α-cristobalite SiO2(101) surface with 4.9 single silanol groups per nm², Al atom (in CH3AlCl; bonded to C and Cl, and to 2 O of the surface) of the adsorbed product of the step O-H* + AlMe2Cl → O-AlMeCl* + CH4, adsorbate coverage of 0.61 per nm² by r2SCAN ΔSCF on r2SCAN+rVV10 geometries (remark: its lab check passed, but had no case like this; its calibration, in a metal, may not carry over; the product may have lower forms) => Al 2p3/2 XPS binding energy referred to the vacuum level of the surface before adsorption and calibrated to a single measured peak 80.03 eV
clean NiAl(110), surface Al atom (bonded to 6 Ni and 4 Al, and to B of the adsorbate; 0.1 Å above the adsorbate-free surface's top heavy atom) beside intact adsorbed BH3, adsorbate coverage of 1.08 per nm² by PBEsol ΔSCF on r2SCAN+rVV10 geometries (remark: its lab check passed, but had no case like this; its calibration, in a metal, may not carry over) => Al 2p3/2 core-level binding energy relative to EF (calibrated against one experimental peak) 72.65 eV
amorphous Al2O3 surface at a coverage of 7.2 F atoms per nm², surface Al atom (bonded to F and 3 O, and to Cl of the adsorbate; 1.6 Å below the adsorbate-free surface's top heavy atom) beside intact adsorbed AlMe2Cl, adsorbate coverage of 0.90 per nm² by PBEsol ΔSCF on r2SCAN+rVV10 geometries (remark: its lab check passed, but had no case like this; one small patch, and a learned potential made the glass; the surface is metastable, as it has a lower form; its calibration, in a metal, may not carry over; a bond of the surface opens) => Al 2p3/2 XPS binding energy referred to the vacuum level of the surface before adsorption and calibrated to a single measured peak 81.44 eV
AlN(0001) surface with 3/4 of the topmost Al atoms terminated by NH2 and the remaining 1/4 by NH3, Al atom (bonded to 3 C, and to N of the surface) of intact adsorbed AlMe3, adsorbate coverage of 1.00 per nm² by r2SCAN ΔSCF on r2SCAN+rVV10 geometries (remark: its lab check passed, but had no case like this; the slab has an unscreened polarization field; the slab's own field lowers the top's lines by roughly 0.55 eV against the substrate's; its calibration, in a metal, may not carry over) => Al 2p3/2 XPS binding energy referred to the vacuum level of the surface before adsorption and calibrated to a single measured peak 76.28 eV
clean RuAl(110), surface Al atom (bonded to 6 Ru and 2 Al, and to O of the adsorbate; level with the adsorbate-free surface's top heavy atom; one of 2 alike) beside reacted H2O2 (split into 2 × OH (on Al and Ru)), adsorbate coverage of 1.00 per nm² by PBEsol ΔSCF on r2SCAN+rVV10 geometries (remark: its lab check passed, but had no case like this; its calibration, in a metal, may not carry over; other products may be lower) => Al 2p3/2 core-level binding energy relative to EF (calibrated against one experimental peak) 72.34 eV
clean Al(111) surface, surface Al atom (bonded to 9 Al, and to Hf of the adsorbate; 0.1 Å below the adsorbate-free surface's top heavy atom; one of 3 alike) beside the adsorbed product of the step Hf(NMe2)4 → Hf(NMe2)3* + NMe2*, adsorbate coverage of 0.91 per nm² by PBEsol ΔSCF on r2SCAN+rVV10 geometries (remark: its lab check passed, but had no case like this; the product may have lower forms) => Al 2p3/2 core-level binding energy relative to EF (calibrated against one experimental peak) 72.45 eV, Al 2p3/2 binding energy shift relative to the substrate peak -0.19 eV
clean cubic TaN(100) in a distorted geometry, Al atom (bonded to 3 Cl, and to N of the surface) of intact adsorbed AlCl3, adsorbate coverage of 0.65 per nm² by RPBE ΔSCF on r2SCAN+rVV10 geometries (remark: its lab check passed, but had no case like this; the thin slab distorts; the surface is metastable, as it has a lower form; the slab is probably too thin, so it may be 0.4 eV off; its calibration, in a metal, may not carry over) => Al 2p3/2 core-level binding energy relative to EF (calibrated against one experimental peak) 75.29 eV
dimerized Si(100) (2×1) fully covered by NH2/H pairs, one per dimer, with the NH2 groups in line along one side of the row, Al atom (bonded to 3 Cl, and to N of the surface) of intact adsorbed AlCl3, adsorbate coverage of 0.85 per nm² by PBEsol ΔSCF on r2SCAN+rVV10 geometries (remark: its lab check passed, but had no case like this; its calibration, in a metal, may not carry over) => Al 2p3/2 XPS binding energy referred to the vacuum level of the surface before adsorption and calibrated to a single measured peak 78.90 eV
β-Si3N4(0001) with 6.0 NH2 and 6.0 NH per nm², Al atom (in C3H9AlNO; bonded to O and N, and to 3 N of the surface) of the adsorbed product of the step N-AlMe(OiPr)* + NH3 → N-Al(NH2)(OiPr)* + CH4 (earlier: AlMe2(OiPr) monomer binds at N-H and loses Me as CH4), coverage 0.67 per nm² by PBEsol ΔSCF on r2SCAN+rVV10 geometries (remark: its lab check passed, but had no case like this; its calibration, in a metal, may not carry over; the product may have lower forms) => Al 2p3/2 XPS binding energy referred to the vacuum level of the surface before adsorption and calibrated to a single measured peak 77.29 eV
fluorinated MgO(111), with 13.1 bridging F per nm², Al atom (bonded to 3 Cl, and to F of the surface) of intact adsorbed AlCl3, coverage 1.09 per nm² by r2SCAN ΔSCF on r2SCAN+rVV10 geometries (remark: its lab check passed, but had no case like this; its calibration, in a metal, may not carry over) => Al 2p3/2 XPS binding energy referred to the vacuum level of the surface before adsorption and calibrated to a single measured peak 80.81 eV